DFT results

compound  symmetry  case  functional  remark  result  experiment
fergusonite NbO4Y  No. 15  (110)-oriented surface, film 9.5 angstroms in thickness  HSE06@PBE  -  calculated band gap 5.4 eV  bulk NbO4Y (C2/c): band gap 4.1 eV
CdCl2  No. 166  sheet, number of layers: 2  DFT-LDA  -  ionization energy 8.1 eV  -
Zn2BVAs4  I-4  Si substituting for B, 1 in 4  SevenNet-0 (machine-learned potential)  -  substitution energy -0.6 eV  -
AuCuCd2Pb2  F222  (110) surface, 9.5 Å film  DFT (PBE)  doubtful  density of states within about 0.2 eV of the Fermi level 0.492 states/eV per atom  -
O4WZn  No. 15  sheet, layer number N = 1  DFT (PBE)  doubtful: it includes the strain energy of another functional's geometry  formation energy -1.9 eV/atom  -
HfO4W  No. 31  (100)-oriented surface, film 4.6 angstroms in thickness  DFT (PBE)  -  ionization energy 2.7 eV  -
Ga3P2As  I-4m2  (100) surface, 3.9 Å film  DFT (PBE)  -  ionization energy 5.3 eV  -
CuNi2Sn  No. 40  (100)-oriented surface, film 4.3 angstroms in thickness  DFT (PBE)  -  mean distance to the nearest neighbour 2.520 Å; distance between the film's outermost nuclei 2.655 Å; shortest distance between two atoms 2.426 Å  -
BaCdPF  P4/nmm  (100) surface, 6.6 Å film  HSE06 hybrid DFT  -  electron affinity 2.6 eV  -
InAl4Sb5  R3m  -  DFT-LDA  -  hole mass (harmonic mean over directions) 0.153 m_e  -
SeTe  No. 123  (001)-oriented surface, film 9.4 angstroms in thickness  DFT (PBE)  -  density of states within about 0.2 eV of the Fermi level 0.541 states/eV per atom  -
InP4Y3  No. 221  -  SevenNet-0 (machine-learned potential)  -  shear modulus (Hill average) 42.04 GPa; Young's modulus (Hill average) 108.9 GPa; elastic constant C11 169.8 GPa; elastic constant C12 48.17 GPa; elastic constant C44 32.72 GPa; highest zone-centre vibration of the computed cell 272.3 cm⁻¹  -
Hg2MgTe3  No. 119  (100)-oriented surface, film 9.2 angstroms in thickness  DFT (PBEsol)  -  surface energy 0.2 J/m2  -
Sb4S3Te3  P-1  neutral Sb vacancy (6-fold site), 30-atom cell  DFT (PBEsol)  -  mean outward shift of the defect site's first shell of neighbours 0.126 Å; largest shift of a host atom 0.429 Å  -
SnSiO4  Cmmm  (010) surface, 12.9 Å film  HSE06@PBE  -  calculated smallest direct gap 3.353 eV  -
O6Sr2TiZr  No. 87  (100)-oriented surface, film 11.2 angstroms in thickness  DFT (PBE)  -  electron affinity 3.1 eV  -
HfSe6TaZr  -  antimony-on-selenium substitution (SbSe) (next to 2 Ta and 1 Zr) in a sheet, 1-in-18 replacement  DFT (PBEsol)  -  density of states within about 0.4 eV of the Fermi level 0.310 states/eV per atom  -
chalcopyrite As2CdGe  No. 122  (110)-oriented surface, film 8.4 angstroms in thickness  DFT (PBEsol)  -  surface energy 0.6 J/m2  -
AlAsB2Sb2  No. 156  -  PBE+D2  -  calculated widest gap near the Fermi level 0.649 eV; calculated gap between filled and empty levels 0.649 eV  -
S3Se  No. 229  -  rev-vdW-DF2  -  volume 19 Å³/atom  -
rock-salt TiC  Fm-3m  Mo substituting for Ti, 1 in 16  revTPSS  doubtful: it includes the strain energy of another functional's geometry  substitution energy 1.3 eV  -
Ni3Pt  No. 12  (100)-oriented surface, film 4.2 angstroms in thickness  DFT (PBEsol)  -  net magnetic moment 0.7 μB/atom  -
Bi2Ca  -  (001) film, slab thickness of about 9 Å  LDA (VWN)  doubtful  density of states within about 0.2 eV of the Fermi level 0.474 states/eV per atom  -
C3Si  No. 160  nitrogen-on-carbon substitution (NC) (next to 3 C and 1 Si), biaxial ε∥ = -0.75% in (0001) ({111} in cubic indices), 1/21 substitution  HSE06 hybrid DFT  -  calculated gap between filled and empty levels 1.184 eV; net spin moment of the cell 0.999 μB; largest spin moment on one atom 0.388 μB  -